[r2SCAN on HSE06 geometries] m-zirconium dioxide, Mg substitutional on Zr neighboring an Y substitutional on Zr, charge 0, spin 1/2, about C1 symmetry, nucleus: Zr with 7 O at 2.06 to 2.32 Å, 2.32 Å from the atom with the most spin (remark: the isotropic part lacks core polarization; in a test radical the isotropic part was over 25% off the all-electron value): anisotropic component (A∥ − A_iso)/2 of the ⁹¹Zr hyperfine tensor = -0.48 MHz